Ag3CuIn2 (Pm)
functional: r²SCAN
volume: 17.9 Å³/atom

AlNaSe4Si (I-4, no. 82), cell parameters taken from AgAlSiSe4
functional: r²SCAN
remark: without LO-TO splitting
top optical phonon: 435 cm-1

Hf-Zr-Ta-Mn compound Hf2ZrTa3Mn6 (Cmmm, no. 65)
functional: SevenNet-l3i5 (machine-learned potential)
shear modulus (Hill average): 22.57 GPa
Young's modulus (Hill average): 64.92 GPa
highest zone-centre vibration of the computed cell: 211.9 cm⁻¹
energy of mixing from HfTaMn2 and ZrTaMn2 in the P4/mmm structure: 0.737 meV/atom
Poisson's ratio (Hill average): 0.438
longitudinal speed of sound in a polycrystal: 4.159 km/s

Sr3BaS4 (Cmmm)
functional: sX-LDA
calculated band gap: 2.81 eV

Zn2SiO4-III (Pnma), -0.5% biaxial strain in the (010) plane
functional: HSE06
calculated smallest direct gap: 4.713 eV
observed: unstrained Zn2SiO4 (willemite, R-3): band gap = 5.4 eV

CuAs (copper arsenide) (P-3m1, no. 164)
functional: rMS-RPBEl
volume: 17.6 Å³/atom

Ir-Pt-Fe compound IrPt2Fe (Pmmm, no. 47)
functional: HSE06
remark: not the ground state; doubtful
bulk modulus: 255 GPa

La2AgCuSi2 (lanthanum silver copper silicide) (P-6m2, no. 187)
functional: r²SCAN
remark: doubtful: two programs disagree under PBEsol
Drude plasma energy (along c): 0.837 eV
resistivity times mean free path, ρλ (along c): 177.5 10⁻¹⁶ Ω m²